formula; case; theory; remark; result
OH-terminated monoclinic HfO2(-111) (2.3 terminal and 2.3 bridging OH nm⁻²); "reaction Ru(tmm)(CO)3 → RuC7H6O3* (in which the surface's O-H bond parts; Ru(tmm)(CO)3 = tricarbonyl(trimethylenemethane)ruthenium), 1.31 nm² surface unit cell"; rev-vdW-DF2//r²SCAN+rVV10; r2SCAN+rVV10 missed its lab check on barriers; "activation barrier from the adsorbed state 0.67 eV; TS energy relative to separated reactants 0.00 eV"
Si(100)-(2×1) surface with one NH2 and one H per dimer and all NH2 groups aligned on one side of the row; reaction MoCl5 → MoCl5* (in which the surface's Si-Si bond parts), 1.18 nm² surface unit cell; optB88-vdW//r²SCAN+rVV10; "r2SCAN+rVV10 missed its lab check on barriers; includes a rearrangement of the surface; the adsorbed molecule has a nearly broken bond"; activation barrier from the adsorbed state 1.46 eV
β-Si3N4(0001) with 6.0 OH and 6.0 NH per nm²; reaction N-H* + Mo(PhEt)2 → N-Mo(PhEt)(PhEt·H)* (Mo(PhEt)2 = bis(ethylbenzene)molybdenum), 1.50 nm² cell; rev-vdW-DF2//r²SCAN+rVV10; "r2SCAN+rVV10 missed its lab check on barriers; a lower path may exist; a structure isn't fully relaxed; its electronic state is in doubt; the slab has a lower form"; "activation barrier from the adsorbed state 4.95 eV; TS energy relative to separated reactants 4.15 eV"
TiN(111), with a full layer of O in the places of the next N, and H on one O in three, carrying the product of O-H* + Mo(MeCp)(CO)2(NO) → O-Mo(CO)2(NO)* + MeCpH; reaction Mo(CO)2(NO)* + H2 → Mo(CO)(NO)(H2)* + CO, 0.93 nm² surface unit cell; r²SCAN+rVV10; "not checked against measurements; a higher saddle may lie on the way"; "activation barrier from the adsorbed state 1.53 eV; TS energy relative to separated reactants 1.42 eV"
SiO2 (amorphous, 4.1 surface F per nm²); reaction F* + Hf(MeCp)2Me(OMe) → Me* + Hf(MeCp)2F(OMe) (Hf(MeCp)2Me(OMe) = methoxo(methyl)bis(methylcyclopentadienyl)hafnium), 1.45 nm² surface unit cell; rev-vdW-DF2//r²SCAN+rVV10; "r2SCAN+rVV10 missed its lab check on barriers; a lower path may exist; one patch of a glass that a learned potential made; the adsorbed molecule has a nearly broken bond; the slab has a lower form"; activation barrier from the adsorbed state 1.12 eV
Ru(0001)-(2×2)-O (0.25 ML, hcp sites); reaction MoCl5 → MoCl4* + Cl*, 1.01 nm² surface unit cell; r²SCAN+rVV10; this method missed its lab check on barriers; "activation barrier from the adsorbed state 0.04 eV; TS energy relative to separated reactants -4.21 eV"
amorphous TiO2 with 4.1 OH per nm², carrying the product of O-H* + Mo(PhEt)2 → O-Mo(PhEt)(PhEt·H)*; reaction Mo(PhEt)(PhEt·H)* + H2 → Mo(PhEt·H)(H2)* + PhEt (with the co-reactant's H-H bond parted), 1.46 nm² cell; HSE06-D3(BJ)//r²SCAN+rVV10; "not checked against measurements; a higher saddle may lie on the way; a lower path may exist; an unconfirmed saddle; its electronic state is in doubt; one patch of a glass that a learned potential made; the precursor's own reaction is doubtful"; "activation barrier from the adsorbed state 1.30 eV; TS energy relative to separated reactants 1.18 eV"
amorphous MoO3 with 4.1 OH per nm² (a model of molybdenum's native oxide); reaction RuCp2 → Ru(C5H5)* + C5H5* (RuCp2 = bis(cyclopentadienyl)ruthenium), 1.46 nm² cell; optB88-vdW//r²SCAN+rVV10; "r2SCAN+rVV10 missed its lab check on barriers; a higher saddle may lie on the way; a lower path may exist; a structure isn't fully relaxed; an electron probably moves on adsorption; its electronic state is in doubt; one patch of a glass that a learned potential made; the adsorbed molecule is an ion; the path was followed in a higher electronic state; the saddle covers only part of the step"; activation barrier from the adsorbed state 2.63 eV
Al2O3 (amorphous, bare surface); "reaction Ru(dmbd)(CO)3 → RuC9H10O3* (in which its C bonds to the surface's O; Ru(dmbd)(CO)3 = tricarbonyl(2,3-dimethylbutadiene)ruthenium), 1.11 nm² surface unit cell"; ωB97M-V//r²SCAN+rVV10; "r2SCAN+rVV10 missed its lab check on barriers; one patch of a glass that a learned potential made"; "activation barrier from the adsorbed state 0.39 eV; TS energy relative to separated reactants -0.76 eV"
clean W(110) surface; "reaction CHO2* + H2O → HCOOH + OH* at a full inhibitor layer of HCOOH (bound by HCOOH → CHO2* + ½ H2; 7.4 per nm²), 1.48 nm² surface unit cell"; rev-vdW-DF2//r²SCAN+rVV10; r2SCAN+rVV10 missed its lab check on layers' densities and losses; "activation barrier from the adsorbed state 0.69 eV; TS energy relative to separated reactants 0.15 eV; energy of the adsorbed products relative to the separated reactants 0.04 eV; overall reaction energy, separated reactants to separated products 1.17 eV; net reaction energy with reactants and products at infinite separation and the surface annealed 0.92 eV; desorption energy E_des of the gas-phase product 1.13 eV"
bare Cu(111); reaction Ru(acac)3 → Ru(acac)2* + acac* (Ru(acac)3 = tris(acetylacetonato)ruthenium), 1.48 nm² cell; optB88-vdW//r²SCAN+rVV10; "r2SCAN+rVV10 missed its lab check on barriers; a lower, reacted state exists; the saddle may be that of another motion"; activation barrier from the adsorbed state 0.40 eV
amorphous WO3 with 4.1 OH/nm² (model of the native oxide on W); "reaction C2H3O2* + H2 → AcOH + H* at a full inhibitor layer of acetic acid (bound by AcOH + OH* → C2H3O2* + H2O; 3.4 per nm²), 1.46 nm² surface unit cell"; r²SCAN+rVV10; "this method missed its lab check on layers' densities and losses; from a constrained structure, not a true saddle; one patch of a glass that a learned potential made; the reference surface relaxed to a lower form"; "activation barrier from the adsorbed state 1.03 eV; TS energy relative to separated reactants 0.92 eV"
(0001)-oriented 4H-SiC whose topmost Si atoms each carry one chemisorbed H; reaction Si-H* + Hf(NEtMe)4 → Si-Hf(NEtMe)3* + HNEtMe (Hf(NEtMe)4 = tetrakis(ethylmethylamido)hafnium), 1.56 nm² surface unit cell; ωB97M-V//r²SCAN+rVV10; "r2SCAN+rVV10 missed its lab check on barriers; a lower path may exist; on the hexagonally stacked one of this polytype's two terraces; the saddle may be that of another motion"; "activation barrier from the adsorbed state 1.54 eV; TS energy relative to separated reactants 0.73 eV"